Q: What does r2SCAN meta-GGA give for Na2NiCrF7 in Imma (-1% biaxial strain in the (001) plane)?
A: The magnetic moment per atom is 0.45 Bohr magnetons per atom.

Q: What does EV93 give for a sheet of GdI3?
A: The magnetic moment per atom is 1.75 Bohr magnetons per atom.